A native N interstitial (N_i) in β-silicon nitride (net spin moment: 1 μB for charge +2, 0 μB for charge +1) was studied in r2SCAN (remark: one charge would lose its carrier to a band; from an extrapolated curve; such values missed their lab check), where its lattice relaxation energy in charge state +2, starting from the relaxed structure of charge state +1 equals 1.06 eV and its Huang–Rhys factor on the q = +2 potential energy surface, starting from the q = +1 structure equals 24.
Within DD-r²SCAN, a B–vacancy defect pair (B_Si–V_O) in α-quartz silicon dioxide (P3221, No. 154) (net spin moment: 1 μB for charge 0, 0 μB for charge -1) (remark: the pair isn't bound at some charges; such values missed their lab check) is found to have a lattice relaxation energy in charge state 0, starting from the relaxed structure of charge state -1 of 3.33 eV and a lattice relaxation energy in charge state -1, starting from the relaxed structure of charge state 0 of 1.82 eV.
A La dopant on a Hf site (La_Hf) in monoclinic hafnium dioxide (net spin moment: 2 μB for charge +1, 1 μB for charge 0) was studied in DD-r²SCAN (remark: the same atoms are lower as another defect; from an extrapolated curve; such values missed their lab check), where its lattice relaxation energy in charge state +1, starting from the relaxed structure of charge state 0 equals 1.04 eV and its Huang–Rhys factor on the q = +1 potential energy surface, starting from the q = 0 structure equals 27.